Simulation summary

## amorphous SiO₂ with a surface OH concentration of 4.1 × 10¹⁴ cm⁻², etch step (*O)3Si(OH) + HF(g) + HF(g) → (*O)2SiF(OH) + *OH + HF(g) (HF breaking the Si-O back bond, with a second HF as the proton's relay), initial d(Si–O) = 1.59, 1.61, 1.64, 1.65 Å at one Si site, 1.45 nm² supercell
ωB97M-V//r²SCAN+rVV10 with a CCSD(T) cluster correction results
remark: not checked against measurements; a better way to the gas may need less; one patch of a glass that a learned potential made; one site of one small amorphous model; the surface is metastable, as it has a lower form
desorption energy (E_des) of the gas-phase product: 0.29 eV